DFT results

We ran r2SCAN on N_2O≡P in place of N_2O≡Si• near the interface of Si2N2O on Si(001) (d_int = 3.4 Å (in a-Si2N2O, from interface #2)) (remark: one site in one model; one charge is only metastable; the same calculation in HSE06 missed its lab check) and found that its defect level (+1/0) above EV of silicon is -0.76 eV and its defect level (0/-1) above EV of silicon is 2.02 eV.
We ran TASK on a missing oxygen atom with 2 added hydrogen atoms near the Si(001)/Si4O5N2 interface (d_int = 4.7 Å (in a-Si4O5N2, from interface #1)) (remark: one site in one model; one charge is only metastable; the passivant doesn't stay bonded at the defect; the defect moves or rebonds away from this site; its rebonding leaves an atom further out short of a bond; the same calculation in HSE06 missed its lab check) and found that its defect level (+4/+3) above EV of silicon is -1.54 eV and its defect level (+3/+2) above EV of silicon is -0.66 eV.
When an O vacancy with added F near the interface of HfO2/SiO2 on Si(001) (model 2) (0.0 Å below the upper SiO2/Si(001) interface (interface 1), in the Si) is calculated with r2SCAN (remark: one site in one model; the same calculation in HSE06 missed its lab check), the defect level (+1/-1) above EV of silicon is 0.56 eV.
We ran HISS on O-vacancy defect near the interface between Al2O3 and Si(001) (6.7 Å into amorphous Al2O3 from interface 2, the lower (001) face of Si against Al2O3, site bonded to 3 Al) (remark: one site in one model; the same calculation in HSE06 missed its lab check) and found that its defect level (+1/0) above EV of silicon is 1.19 eV.
When a V_Si(H)_3 complex in the near-interface region of Si3N4 on Si(001) (1.2 Å from interface 1 on the Si side) is calculated with HSE06 (remark: one site in one model; this method missed its lab check), the defect level (0/-1) above EV of silicon is 0.81 eV.
We ran TASK on 2 Cl at a regular Si–Si bond near the interface of SiO2 on Si(001) [model 2] (1.9 Å from interface 1 on the Si side) (remark: one site in one model; one charge is only metastable; the defect moves or rebonds away from this site; its rebonding leaves an atom further out short of a bond; the same calculation in HSE06 missed its lab check) and found that its defect level (+2/+1) above EV of silicon is -0.58 eV.
We ran TASK on N_Si close to the HfO2–Si(001) interface (1.8 Å below the upper HfO2/Si(001) interface (interface 1), in the Si) (remark: one site in one model; one charge is only metastable; includes a wider rearrangement of the stack; the same calculation in HSE06 missed its lab check) and found that its defect level (+1/0) above EV of silicon is -0.04 eV, its defect level (+1/-1) above EV of silicon is -0.75 eV, its defect level (0/-1) above EV of silicon is -1.46 eV and its defect level (-1/-3) above EV of silicon is 1.57 eV.